zinc-blende CdTe (space group F-43m), Sn on Cd's site, charge +2 by r2SCAN (remark: such values missed their lab check, which had only other elements) → initial-state Te 3d BE shift vs. the perfect crystal (avg. of 4 atoms, 2.8 Å from defect center) 1.18 eV, initial-state Cd 3d BE shift vs. the perfect crystal (avg. of 11 atoms, 4.7 Å from defect center) 0.58 eV